## SnS2 [Fd-3m], Sb on Sn's site, in the growth that favours it most
r²SCAN with HSE06 band edges results
ΔE_f(q = +1) with the Fermi energy at the VBM: -1.03 eV
ΔE_f(q = -1) with the Fermi energy at the VBM: 2.08 eV

## chalcopyrite AgGaS₂ [I-42d, tetragonal], silicon at the gallium position, growth conditions most conducive to defect formation
r²SCAN with HSE06 band edges results
ΔE_f(q = +1) with the Fermi energy at the VBM: -0.74 eV
ΔE_f(q = 0) with the Fermi energy at the VBM: 1.47 eV
ΔE_f(q = -1) with the Fermi energy at the VBM: 4.10 eV

## SrBe3O4 [P-62c], interstitial Be, in the growth that favours it most
r²SCAN with HSE06 band edges results
ΔE_f(q = +2) with the Fermi energy at the VBM: -4.07 eV
ΔE_f(q = +1) with the Fermi energy at the VBM: -0.62 eV
ΔE_f(q = 0) with the Fermi energy at the VBM: 3.43 eV
ΔE_f(q = -1) with the Fermi energy at the VBM: 8.79 eV

## RbYS₂ [R-3m, rhombohedral], vacant yttrium site, growth conditions most conducive to defect formation
r²SCAN+rVV10 with HSE06 band edges results
remark: further charges may be stable
ΔE_f(q = -3) with the Fermi energy at the VBM: 7.87 eV

## CdS [P6₃mc, hexagonal], dysprosium at the cadmium position, Wyckoff position 2a at (0, 0, 0), chemical potentials most favourable to the defect
r²SCAN+rVV10 with HSE06 band edges results
ΔE_f(q = +1) with the Fermi energy at the VBM: -0.78 eV
ΔE_f(q = 0) with the Fermi energy at the VBM: 1.38 eV

## Sn₂P₂Se₆ [P2₁/c, monoclinic], fluorine at the selenium position, at (0.1, 0.19, 0.94), Wyckoff 4e, for the growth condition that minimizes the defect's E_f
r²SCAN+rVV10 with HSE06 band edges results
remark: further charges may be stable
ΔE_f(q = +1) with the Fermi energy at the VBM: -0.03 eV
ΔE_f(q = -1) with the Fermi energy at the VBM: 1.66 eV

## BaSm₂PtO₅ [P4/mbm, tetragonal], nitrogen at the oxygen position, Wyckoff 8k, (x, y, z) = (0.36, 0.86, 0.26), lowest defect E_f over the allowed chemical potential range
r²SCAN with HSE06 band edges results
ΔE_f(q = 0) with the Fermi energy at the VBM: 3.22 eV
ΔE_f(q = -1) with the Fermi energy at the VBM: 4.86 eV

## Rb₄Th₂(P₂Se₆)₃ [P-1, triclinic], iodine at the selenium position, most favourable growth environment for this defect, position 2i, (x, y, z) = (0.27, 0.03, 0.98)
r²SCAN+rVV10 with HSE06 band edges results
remark: further charges may be stable
ΔE_f(q = +1) with the Fermi energy at the VBM: 0.14 eV
ΔE_f(q = 0) with the Fermi energy at the VBM: 1.36 eV
ΔE_f(q = -1) with the Fermi energy at the VBM: 2.58 eV

## ZnGa₄As₄S [R3m, rhombohedral], fluorine at the sulfur position, growth conditions most conducive to defect formation
r²SCAN with HSE06 band edges results
remark: further charges may be stable
ΔE_f(q = +1) with the Fermi energy at the VBM: 0.55 eV
ΔE_f(q = 0) with the Fermi energy at the VBM: 1.82 eV
ΔE_f(q = -1) with the Fermi energy at the VBM: 2.05 eV

## Zn₃TeSe₂ [Cc, monoclinic], fluorine at the tellurium position, growth conditions most conducive to defect formation
r²SCAN+rVV10 with HSE06 band edges results
ΔE_f(q = +1) with the Fermi energy at the VBM: 0.36 eV
ΔE_f(q = 0) with the Fermi energy at the VBM: 2.46 eV
ΔE_f(q = -1) with the Fermi energy at the VBM: 3.50 eV

## CdCN₂ [R-3m, rhombohedral], silver at the cadmium position, Δμ from equilibrium with the host's decomposition products
r²SCAN with HSE06 band edges results
remark: further charges may be stable
ΔE_f(q = 0) with the Fermi energy at the VBM: 2.19 eV
ΔE_f(q = -1) with the Fermi energy at the VBM: 3.52 eV

## ZnTa2O6 [P42/mnm], interstitial H, in the growth that favours it most
r²SCAN with HSE06 band edges results
ΔE_f(q = +1) with the Fermi energy at the VBM: -2.07 eV
ΔE_f(q = -1) with the Fermi energy at the VBM: 6.18 eV

## příbramite (CuSbSe₂), selenium-on-antimony antisite, growth conditions most conducive to defect formation
r²SCAN+rVV10 with HSE06 band edges results
ΔE_f(q = -1) with the Fermi energy at the VBM: 1.92 eV

## AgIn2SbTe2 [Cmc21], interstitial H, in the growth that favours it most
r²SCAN+rVV10 with HSE06 band edges results
remark: further charges may be stable
ΔE_f(q = +1) with the Fermi energy at the VBM: 0.97 eV
ΔE_f(q = -1) with the Fermi energy at the VBM: 1.87 eV

## BN [F-43m], N vacancy, in the growth that favours it most
r²SCAN with HSE06 band edges results
remark: further charges may be stable
ΔE_f(q = +3) with the Fermi energy at the VBM: -0.52 eV
ΔE_f(q = +2) with the Fermi energy at the VBM: -0.02 eV
ΔE_f(q = +1) with the Fermi energy at the VBM: 0.76 eV
ΔE_f(q = 0) with the Fermi energy at the VBM: 5.41 eV
ΔE_f(q = -1) with the Fermi energy at the VBM: 10.28 eV
ΔE_f(q = -2) with the Fermi energy at the VBM: 14.84 eV

## CsBaB₃O₆ [P321, trigonal], vacant oxygen site, 6g site at (0.09, 0.5, 0.7), under growth conditions most favorable to the defect
r²SCAN with HSE06 band edges results
remark: further charges may be stable
ΔE_f(q = +2) with the Fermi energy at the VBM: -3.58 eV
ΔE_f(q = +1) with the Fermi energy at the VBM: -0.73 eV
ΔE_f(q = 0) with the Fermi energy at the VBM: 2.06 eV